Simulation summary

Formula & Space group & Case & Method & Ionization energy [eV] \\
\hline
silver bismuth tungstate & I-4 & (112)-oriented surface, O-terminated, with O beneath, from the bulk band edges & HSE & 7.89 \\
BaV4O9 & P2/c & (10-1) surface, ending in O over O, from the bulk band edges & HSE & 6.77 \\
Zn2MnPd2O8 & C2/m & (31-1) surface, ending in O over O and PdO, from the bulk band edges & r²SCAN & 6.70 \\
MgTe & F-43m & (100) surface, ending in half a plane of Mg over Te, from the bulk band edges & r2SCAN+rVV10 & 7.23 \\
BeZn3Se4 & P-43m & (110)-oriented surface, ZnBeSe2-terminated, with Se beneath, from the bulk band edges & HSE & 6.39 \\
V3Sr2O8 & C2/m & (31-1)-oriented surface, O-terminated, with O and V beneath, from the bulk band edges & r2SCAN+U & 4.71 \\
Au2Sb3Xe2F19 & P-1 & (01-1)-oriented surface, terminated by a half-occupied layer of F, with F, a half-occupied layer of F and Sb beneath, from the bulk band edges & r2SCAN+rVV10 & 8.70 \\
Ge7Si9 & Pm & (210)-oriented surface, Ge7Si9-terminated, with Ge7Si9 beneath, from the bulk band edges & HSE & 5.03 \\
SnAg3P7 & P21/m & (100)-oriented surface, Ag2Sn-terminated, with 3 P beneath, from the bulk band edges & r²SCAN & 4.97 \\
BaP2 & P21/c & (001)-oriented surface, P-terminated, with Ba and P beneath, from the bulk band edges & HSE & 3.89 \\
BiTeO3I & P21/c & (210)-oriented surface, terminated by TeO (out of BiTeO2), with a half-occupied layer of O, Te, a half-occupied layer of I, O, a half-occupied layer of O, a half-occupied layer of I, a half-occupied layer of O, BiO (out of BiTeO2) and Bi beneath, from the bulk band edges & HSE & 6.38 \\
MgCsH3 & R-3m & (10-11)-oriented surface, CsH-terminated, with Cs beneath, from the bulk band edges & r²SCAN & 3.45 \\
monoclinic barium bismuthate & C2/m & (20-1)-oriented surface, terminated by a half-occupied layer of Bi, with O beneath, from the bulk band edges & r²SCAN & 3.34 \\
VCa2N3 & C2/c & (10-1)-oriented surface, CaV-terminated, with CaN2 beneath, from the bulk band edges & HSE & 3.64 \\
La3Si6N11 & P4bm & (110)-oriented surface, terminated by a half-occupied layer of La, with 2 N beneath, from the bulk band edges & HSE & 3.85 \\
Zn2Sr2As3 & C2/m & (111)-oriented surface, Sr-terminated, with Zn beneath, from the bulk band edges & HSE & 3.04 \\